Simulation summary

Formula	Symmetry	Case	Functional	Remark	Energy relative to the R3 order with 46% unlike pairs [meV/atom]
SnSi₃O₆	R3, #146	R3 ordering, 54% unlike pairs	vdW-DF-cx	doubtful: it includes the strain energy of another functional's geometry	-507.8
Mg₂HfGeO₆	R3, #146	R3 ordering, 54% unlike pairs	HSE06	-	22.80